Task: estimate the r²SCAN+rVV10 result for BaMn2Bi2 (I4/mmm).
Answer: mean Bader charge (Ba) 1.33 e, mean Bader charge (Mn) 0.61 e and mean Bader charge (Bi) -1.28 e

Task: estimate the r²SCAN+rVV10 result for KYSnBr6 (P-31c).
Answer: mean Bader charge (K) 0.86 e, mean Bader charge (Y) 2.09 e, mean Bader charge (Sn) 1.22 e and mean Bader charge (Br) -0.70 e

Q: What does r²SCAN+rVV10 give for C34H30N4O2 (P-1)?
A: The mean Bader charge (C) is 0.14 e, the mean Bader charge (H) is 0.11 e, the mean Bader charge (O) is -1.24 e and the mean Bader charge (N) is -1.32 e.

Q: What does r2SCAN give for Ca2Zn5Si (Cmcm)?
A: The mean Bader charge (Ca) is 1.38 e, the mean Bader charge (Zn) is -0.34 e and the mean Bader charge (Si) is -1.07 e.